Calculated properties

* tetragonal BaAg2GeS4 in #121: r2SCAN quadrupole coupling size (S) 21.1 MHz, highest NQR line (S) 11.3 MHz
* orthorhombic Ca2Cu2Si3 in #63: r2SCAN resistivity times mean free path along worst axis 32.1 ×10⁻¹⁶ Ω m²
* tetragonal Fe6GaGe in #123: r2SCAN formation energy -0.10 eV per atom
* monoclinic CaMgCd4 in #12: r2SCAN interband ε2 (3 eV) 5.5, interband ε2 (5 eV) 3.1
* ScHfAl in I4mm: r2SCAN nearest neighbours (Hf–Al) 2.95 Å, nearest neighbours (Sc–Al) 3.01 Å
* tetragonal SrZn4Ga3 in #123: r2SCAN formation energy -0.26 eV per atom
* cubic KBa4Sb3O12 in #229: r2SCAN nearest neighbours (Sb–O) 1.86 Å, nearest neighbours (K–O) 2.35 Å, nearest neighbours (Ba–O) 2.98 Å
* monoclinic RbAgOsBr6 in #5: r²SCAN+rVV10 shifted to the HSE06 gap refractive index at 589 nm (along b) 0.89, refractive index at 589 nm (at 17° from a) 1.66, refractive index at 589 nm (at 15° from c) 1.93
* monoclinic BaCu2Se3 in #11: r2SCAN mean Bader basin volume (Ba) 26.9 Å³, mean Bader basin volume (Cu) 14.0 Å³, mean Bader basin volume (Se) 29.3 Å³
* Dy2NiSn6 in Cmmm: r2SCAN elastic constant (C44) 40.1 GPa, elastic constant (C55) 60.6 GPa, elastic constant (C66) 45.2 GPa
* orthorhombic SrCa6Mg6 in #71: r2SCAN volume 33.8 Å³ per atom
* orthorhombic Ba3Ca2Au3 in #63: r2SCAN mean Bader charge (Ba) 1.03 e, mean Bader charge (Ca) 1.22 e, mean Bader charge (Au) -1.84 e
* orthorhombic Ba3Rh2In2 in #57: r2SCAN electrons per atom (filled shells, Ba 5p) 5.9, band centre from the Fermi level (filled shells, Ba 5p) -13.81 eV, electrons per atom (filled shells, Rh 4d) 8.7, band centre from the Fermi level (filled shells, Rh 4d) -1.66 eV, electrons per atom (filled shells, In 5s) 1.5, band centre from the Fermi level (filled shells, In 5s) -5.46 eV
* monoclinic Cr3Ni7 in #12: r2SCAN largest spin moment within a sphere 2.54 μB
* cubic ordered Sr0.5Ca0.5In0.5Ga0.5 in #216: r2SCAN mean Bader charge (Sr) 1.25 e, mean Bader charge (Ca) 1.32 e, mean Bader charge (In) -1.33 e, mean Bader charge (Ga) -1.25 e
* double perovskite LiNd2OsO6: HSE06 (remark: 4f levels left out) theoretical band gap 2.42 eV
* orthorhombic Mg8PtIn2 in #71: r2SCAN field gradient Vzz (In) -4.23 ×10²¹ V/m², field gradient's asymmetry (In) 0.11, quadrupole coupling size (In) 79.0 MHz, highest NQR line (In) 13.1 MHz
* ScHfAl6 in P4/mmm: r2SCAN formation energy -0.45 eV per atom
* monoclinic Ca3Ni2Si4 in #12: r2SCAN reflectance (450 nm) 39 %, reflectance (550 nm) 39 %, reflectance (633 nm) 43 %, reflectance (650 nm) 43 %
* hexagonal HfNbB4 in #191: r2SCAN quadrupole coupling size (Nb) 19.7 MHz, highest NQR line (Nb) 3.29 MHz, field gradient Vzz (B) 0.04 ×10²¹ V/m², field gradient's asymmetry (B) 0.00, quadrupole coupling size (B) 0.043 MHz, highest NQR line (B) 0.022 MHz
* monoclinic Ba2ThI8 in #12: r²SCAN+rVV10 theoretical least direct gap with spin-orbit coupling 2.79 eV
* orthorhombic ScPd2 in #62: r2SCAN states at the Fermi level per eV per atom of its element (Sc 3d) 0.51, states at the Fermi level per eV per atom of its element (Pd 4d) 0.13
* tetragonal Y2ScPt3Si4 in #115: r2SCAN reflectance (450 nm) 42 %, reflectance (550 nm) 48 %, reflectance (633 nm) 50 %, reflectance (650 nm) 49 %
* tetragonal Sr2ScO3Br in #129: r²SCAN+rVV10 mean electron effective mass 0.59 electron masses
* orthorhombic BaPtBiAs in #63: r²SCAN+rVV10 reflectance (450 nm) 46 %, reflectance (550 nm) 44 %, reflectance (633 nm) 47 %, reflectance (650 nm) 47 %
* monoclinic Ba3PoO6 in #14: r2SCAN electron mass (at 14° from the normal to the ab plane) 0.71 m_e, electron mass (along b) 0.72 m_e, electron mass (at 14° from a) 0.81 m_e
* tetragonal MnNi2Ir in #119: r²SCAN with spin–orbit coupling magnetic anisotropy constant -10.9 MJ/m³, magnetic anisotropy energy -1.6 meV per magnetic atom
* C4H6Ag2F6O7S2 in P-1: r²SCAN+rVV10 gap slope with pressure 24.2 meV/GPa, theoretical gap slope with log volume -0.44 eV, theoretical least direct gap slope with log volume -0.20 eV, hydrostatic bulk modulus 18.1 GPa
* Ca2Ni4Ge3Si in P-4m2: r2SCAN electrons per atom (filled shells, Ni 3d) 8.9, band centre from the Fermi level (filled shells, Ni 3d) -2.14 eV, electrons per atom (filled shells, Ge 4s) 1.5, band centre from the Fermi level (filled shells, Ge 4s) -9.05 eV, electrons per atom (filled shells, Ge 4p) 3.3, band centre from the Fermi level (filled shells, Ge 4p) -3.30 eV
* tetragonal CaMg2Pd2 in #127: r2SCAN nearest neighbours (Mg–Pd) 2.76 Å, nearest neighbours (Ca–Pd) 2.95 Å
* orthorhombic FrYbCdTe3 in #63: r²SCAN+rVV10 field gradient Vzz (Fr) 10.7 ×10²¹ V/m², field gradient's asymmetry (Fr) 0.02, field gradient Vzz (Cd) -5.15 ×10²¹ V/m², field gradient's asymmetry (Cd) 0.43
* triclinic SbI5Cl6 in #2: r²SCAN+rVV10 electron density of states mass 2.4 m_e, effective density of conduction states at 300 K 9.3e+19 per cm³, distance to the next conduction band 0.72 eV, hole mass 6.3 m_e, hole density of states mass 8.2 m_e, effective density of valence states at 300 K 5.9e+20 per cm³